Calculated properties

When the (010) surface of Cu2ZnSiSeS3 in Cm is calculated with DFT (r2SCAN), the E_surf is 0.61 J m⁻².
We ran DFT (r2SCAN) on TlFe2Se2 in Cmcm and found that its atomic volume is 21.8 A^3/atom.
When BaAl2O(BO3)2 in R32 is calculated with DFT (r2SCAN), the lattice thermal conductivity along the most conductive direction at 300 K (r2SCAN) is 1.68 W m-1 K-1.
We ran DFT (r2SCAN) on Mo12Co17 in R3m and found that its bulk modulus B0 is 193 GPa.